Formula  Symmetry  System  Theory  Calculated band gap E_g [eV]  lab value
V3W5  Im-3m  +1.5% biaxial strain in the (110) plane  N12  0.00  -
tetragonal LaCuOTe (lanthanum copper oxytelluride)  P4/nmm  -  r2SCAN meta-GGA  1.49  band gap = 2.31 eV (298 K, bulk sample)
monoclinic intermetallic V₅Co  P2/m  -  HSEsol  0.00  -
tetragonal MgSc₂GeN₄  I4̄2m  on the lattice of MgSc2SiN4  r²SCAN+D3(BJ)  3.35  -